DFT results

According to vdW-DF2, hexagonal SrMgAl₄ [P6/mmm, No. 191] has a calculated band gap of 0.00 eV. According to DFT (PBEsol), the (101) surface of MoCr8 [I4/mmm] (10.8 Å film) has a workfunction of 4.16 eV. According to DFT (PBEsol), a (010) film of Pd3Te2 (about 11 Å thick, with Se for the outermost Te) has a mean distance to the closest neighbouring atom of 2.537 Å, a thickness excluding van der Waals radii of 8.313 Å and a distance from a substituent to the closest unsubstituted atom of the slab of 2.410 Å. At the rev-vdW-DF2 level, Sn2ZrF8 [C2/m] (remark: doubtful) shows an effective mass of electrons of 1.08 mₑ. According to r²SCAN+rVV10, an isolated sheet of rhombohedral Ge₆SnTe₈ [R3̄, No. 148] (thickness 1 layer) has an enthalpy of formation of 0.09 eV/atom. According to HSE06 hybrid DFT, orthorhombic HfNb₂TiO₈ [Cmm2, No. 35] has a calculated band gap of 0.00 eV. According to DFT (PBEsol), monoclinic FrAgSnCl₂F₄ [C2, No. 5] (remark: doubtful) has a direction-averaged hole mass mh (harmonic mean) of 5.854 mₑ. According to OFR2, a neutral O vacancy (next to 2 V and 1 W) in W2TiVO8 [P2/m] (24-atom cell, from the pure elements) (remark: not the ground state; doubtful: it includes the strain energy of another functional's geometry) has a formation energy of 5.76 eV. According to DFT (PBEsol), the (11-20) surface of CoNiCu6 [P3m1] (3.7 Å film) has a magnetic moment per atom of 0.28 Bohr magnetons per atom. At the r²SCAN+D3(BJ) level, a neutral Hf vacancy in MgHfO3 [R-3] (40-atom cell, from the pure elements) shows a formation energy of 16.59 eV. According to HSE06 hybrid DFT, substitutional silicon on the antimony site in tetragonal Au₅AgSb [P4/mmm, No. 123] (sublattice concentration 1/4) (remark: doubtful) has an electronic density of states near the Fermi level (within about 0.4 eV) of 0.270 states/eV per atom. According to r2SCAN meta-GGA, the tetragonal MgZr₂Pt (110) surface [P4mm, No. 99] (11.7 Å thick film) has a workfunction of 3.87 eV. According to r2SCAN meta-GGA, the (110) surface of Al2SiTe [I-42d] (10.5 Å film) has a calculated band gap of 0.72 eV. According to r2SCAN meta-GGA, the orthorhombic CdSeO₄ (100) surface [Pmn2₁, No. 31] (13.1 Å thick film) has a VBM depth below vacuum of 8.25 eV. According to PET-OMat-S (machine-learned potential), Zr2CdAu [P21/m] has an enthalpy of formation of -0.31 eV/atom. According to r²SCAN+SOC, substitutional hafnium on the zirconium site in rhombohedral Zr₃Ag₃S₈ [R3̄m, No. 166] (sublattice concentration 1/6) (remark: doubtful: it includes the strain energy of another functional's geometry) has a substitution energy of 0.00 eV.